MgZn3S2Te2 (space group C2, monoclinic), -1.6% uniaxial strain parallel to [100]
functional: DFT-PBEsol
strain energy per atom: 1.024 meV per atom
axial stress under uniaxial loading (tensile positive): -0.839 GPa

RuPtO4 (space group Cmmm), -2.4% biaxial strain in the (001) plane
functional: HISS
remark: doubtful: the run may have ended in a false, metastable or unconverged electronic or spin state; without LO-TO splitting
top zone-centre optical mode: 890 cm^-1

MgCuGa (space group I4mm, tetragonal)
functional: DFT-PBEsol
theoretical energy gap: 0.00 eV

CaCu4Sb2 (space group R-3m, rhombohedral)
functional: hybrid DFT (HSE06)
density of states within about 0.2 eV of the Fermi energy: 0.151 states/eV per atom

Ti2Au4Ni2B (space group I4/mmm)
functional: hybrid DFT (HSE06)
magnetic moment per atom: 0.50 μ_B/atom

Ga3Al3P4As2 (space group P3m1)
functional: rMS-RPBEl
atomic volume: 21.6 Å³/atom

CuGa3Sb2Se2 (space group P-4m2)
functional: r²SCAN+D4
heat of formation: -0.34 eV/atom

Cu2CdTiS2Se2 (space group Fmm2, orthorhombic)
functional: hybrid DFT (HSE06)
heat of formation: -0.79 eV/atom